Simulation summary

HSE06 gives a neutral Sb vacancy (site 1 of 4) in trigonal As1 In3 Sb2 (space group P3m1) (36-site supercell) a calculated occupied-unoccupied gap of 0.000 eV.